DFT results

H-passivated Si(100)-(2×1), each dimer atom bonded to one H, reaction Si-H* + MoCl5 → Si-MoCl4* + HCl (ligand exchange on a hydrogen-ended surface), lateral cell area of 1.18 nm² by transition-state theory on HSE06-D3(BJ)//r²SCAN+rVV10 (remark: not checked against measurements) => log10 k_ads→TS (k in s⁻¹) at 300 °C 7.6, log10 k_ads→TS (k in s⁻¹) at 400 °C 8.4
otherwise bare Si(001)-(2×1), reaction H* + H* → H2(g) (recombinative desorption) at the two atoms of one dimer (Ge-H and Ge-H), lateral cell area of 2.36 nm² by transition-state theory on rev-vdW-DF2//r²SCAN+rVV10 (remark: r2SCAN+rVV10 missed its lab check on barriers; a higher saddle may lie on the way; other bonds change too; the surface rearranged as it relaxed) => log k (base 10, s⁻¹), 400 °C 0.8, log k (base 10, s⁻¹), 600 °C 3.8, log k (base 10, s⁻¹), 800 °C 5.6, log k (base 10, s⁻¹), 1000 °C 6.9
α-cristobalite SiO2(101) with 4.9 single silanols per nm², etch step (*O)3SiF + HCl(g) + H2O(g) → (*O)2SiClF + *OH + H2O(g) (HCl breaking the Si-O back bond, with H2O as the proton's relay), 1.63 nm² cell by transition-state theory on RPBE//r²SCAN+rVV10 (remark: r2SCAN+rVV10 missed its lab check on barriers; a lower adsorbed state, with the proton already passed, may exist; the products lie above the transition state) => log10 of the elementary-step rate constant in s⁻¹ from the adsorbed state at T = 25 °C -20.7, log10 of the elementary-step rate constant in s⁻¹ from the adsorbed state at T = 250 °C -6.3, log10 of the elementary-step rate constant in s⁻¹ from the adsorbed state at T = 600 °C 1.4